DFT results

| Compound | Space group | Case | Method | Phonon thermal conductivity along the a axis [W m-1 K-1] | LTC along the b-axis [W m-1 K-1] | κ$_{lat}$ (c axis) [W m-1 K-1] |
|---|---|---|---|---|---|---|
| Mg$_{30}$NiVO$_{32}$ | P4/mmm, tetragonal | temp. 600 K | r2SCAN+U | 17 | 17 | 17 |